Simulation summary

Task: estimate the r2SCAN meta-GGA result for Al4Ge2SiBS4 (space group P3m1).
Answer: formation energy from the elements -0.63 eV atom⁻¹

Task: estimate the r²SCAN+U result for Ni10Ge3O16 (space group R-3m).
Answer: formation energy from the elements -1.49 eV atom⁻¹

Task: estimate the r²SCAN+U result for GeMoO4 (space group Cmmm, no. 65).
Answer: formation energy from the elements -1.96 eV atom⁻¹

Q: What does r2SCAN meta-GGA give for D019 Ir3W?
A: The formation energy from the elements is -0.37 eV atom⁻¹.

Q: What does r²SCAN+rVV10 give for SiOSe (space group I212121)?
A: The formation energy from the elements is -1.62 eV atom⁻¹.

Task: estimate the r2SCAN meta-GGA result for HfO2 (hafnia) (space group Pbcn, no. 60).
Answer: formation energy from the elements -3.77 eV atom⁻¹
In experiments on HfO2 (monoclinic, P21/c), the formation enthalpy is -1144.7 kJ/mol (298 K).

Task: estimate the r2SCAN meta-GGA result for YCu4Zn (space group P-6m2).
Answer: formation energy from the elements -0.22 eV atom⁻¹

Q: What does r2SCAN meta-GGA give for Ac4S3Sb (space group C2/m, no. 12)?
A: The formation energy from the elements is -2.07 eV atom⁻¹.